DFT results

| compound | system | method | remark | result |
|---|---|---|---|---|
| reaction Rh(acac)(cod)* + H* → Rh(cod)* + Hacac* on Rh(111) precovered with 10.2 H per nm² | 1.57 nm² cell, Hacac: acetylacetone (enol), acac: acetylacetonate, cod: 1,5-cyclooctadiene | RPBE//rev-vdW-DF2 | the barrier may be too low, as DFT didn't follow the whole path; DFT didn't follow the whole path | barrier height from the separately adsorbed reactants 1.13 eV |
| HI* + Br* → HBr* + I* over Mo(110) at an Br precoverage of 6.2 per nm² | 1.12 nm² of surface per periodic cell | RPBE//rev-vdW-DF2 | the layer rearranges into a higher form than its reference, and a lower one may exist; the path may rise further; only an estimate, as no saddle converged | barrier height from the separately adsorbed reactants 1.00 eV; reverse barrier height, Eb,rev, from products at infinite separation on the surface 1.05 eV |
| reaction Ru(EtCp)2* + O* → Ru(cyclo[C(CH2CH2)CHCHCHCH])(EtCp)* + OH* on Ru(10-11) | - | optB88-vdW//rev-vdW-DF2 | the same calculation in rev-vdW-DF2 missed its lab check | barrier height from the separately adsorbed reactants 1.64 eV |
| Langmuir–Hinshelwood step RhH(PF3)4* + H* → Rh(PF3)4* + H2* on the Si termination of RhSi(011) (structure type MnP, lattice constants b < a < c) | - | r2SCAN+rVV10//rev-vdW-DF2 | the same calculation in rev-vdW-DF2 missed its lab check | barrier height from the separately adsorbed reactants 0.45 eV |
| *Al(CH3)3I + *ScI2 → *Al(CH3)2I + *Sc(CH3)I2 on the mixed Al/Sc-terminated Al3Sc(111) surface | - | RPBE//rev-vdW-DF2 | an adsorbate has partly split; the saddle is only one stage's, and another may be higher; DFT didn't follow the whole path | barrier height from the separately adsorbed reactants 0.45 eV |
| conversion of adsorbed Co(tmeda)Cl2 and adsorbed AlH(CH3)2 to adsorbed Co(tmeda)Cl and adsorbed AlH(CH3)2Cl on the Al/Co termination of CoAl(110) | tmeda: tetramethylethylenediamine | optB88-vdW//rev-vdW-DF2 | the same calculation in rev-vdW-DF2 missed its lab check; only an estimate, as no saddle converged; further bonds break past the saddle | barrier height from the separately adsorbed reactants 0.21 eV |
| reaction TiCl4* + SiH3* → TiCl3* + SiH3Cl* on Si-terminated C49-TiSi2(021) (axes a < c < b) | - | RPBE//rev-vdW-DF2 | a lower minimum lies just before the saddle; DFT didn't follow the whole path | barrier height from the separately adsorbed reactants 1.37 eV |
| the reaction MoO2Cl2* + SiCl3* → MoO2Cl* + SiCl4* on Si-terminated hexagonal MoSi2(10-11) | - | optB88-vdW//rev-vdW-DF2 | the same calculation in rev-vdW-DF2 missed its lab check; the surface itself rearranges; close to its periodic image, so may depend on the cell's size; only an estimate, as no saddle converged; further bonds break past the saddle | barrier height from the separately adsorbed reactants 0.72 eV |
| cyclo[C(CH)CHCHCHCH]_ad + O_ad → cyclo[C(C)CHCHCHCH]_ad + OH_ad on the (111) surface of Ir | - | r2SCAN+rVV10//rev-vdW-DF2 | the same calculation in rev-vdW-DF2 missed its lab check | barrier height from the separately adsorbed reactants 1.44 eV |
| surface reaction CH3N(C)CHCN(CH2)CH3(ads) + O(ads) → CH3N(C)CHCN(CH)CH3(ads) + OH(ads) on Co(0001) | - | optB88-vdW//rev-vdW-DF2 | the same calculation in rev-vdW-DF2 missed its lab check | barrier height from the separately adsorbed reactants 1.12 eV |
| surface reaction H2O* + Cl* ⟶ HCl* + OH* on the Al/Rh-terminated RhAl(110) slab | - | optB88-vdW//rev-vdW-DF2 | the same calculation in rev-vdW-DF2 missed its lab check | barrier height from the separately adsorbed reactants 0.98 eV |
| the reaction HI* + O* → OH* + I* on Si-terminated PtSi(011) (axes b < a < c) | - | rev-vdW-DF2 | this method missed its lab check; the surface itself rearranges; the top lies below the separated reactants or products | barrier height from the separately adsorbed reactants -0.03 eV |